r2SCAN+rVV10 with HSE06 band edges gives a magnesium interstitial defect (Mg(i)) in α-As2Se3 (remark: a further charge may be stable; a lower state may be missing) a highest stable charge of 2 e and a lowest stable charge of 0.00 e.
r2SCAN with HSE06 band edges predicts that calcium incorporated on the tin sublattice (CaSn) in inverse spinel Zn2SnO4 in P4122 (remark: a further charge may be stable) has a highest stable charge of -1 e and a lowest stable charge of -2 e.
r2SCAN+rVV10 with HSE06 band edges gives antimony incorporated on the sulfur sublattice (SbS) in 2H-MoS2 (remark: this method missed its lab check) a highest stable charge of 0.00 e and a lowest stable charge of -1 e.
DD-RSH-CAM gives Sb on Ge's site in alpha-GeSe in Pnma (remark: this method missed its lab check) a highest stable charge of 1 e and a lowest stable charge of -1 e.
r2SCAN with HSE06 band edges gives a vanadium substitutional in diamond-cubic Ge in Fd-3m (remark: a further charge may be stable; this method missed its lab check) a highest stable charge of 0.00 e and a lowest stable charge of -1 e.
HSE06 predicts that a gold interstitial defect (Au(i)) in monoclinic HfO2 in P21/c (remark: a further charge may be stable; a lower state may be missing; the carriers may be the host's own; this method missed its lab check) has a highest stable charge of 3 e and a lowest stable charge of -1 e.
DD-RSH-CAM predicts that interstitial Al in cubic Y2O3 in Ia-3 (remark: a lower state may be missing; this method missed its lab check) has a highest stable charge of 3 e.
r2SCAN+rVV10 with HSE06 band edges predicts that interstitial Cl in zinc-blende GaSb in F-43m (remark: a lower state may be missing) has a highest stable charge of 1 e and a lowest stable charge of -1 e.